ScOF (P21/m); r2SCAN for the defects, against the other code's G0W0 band edges; p-type pinning energy E_pin(p) − E_VBM(G₀W₀): 2.33 eV; n-type pinning energy below the G0W0 conduction band minimum: 1.36 eV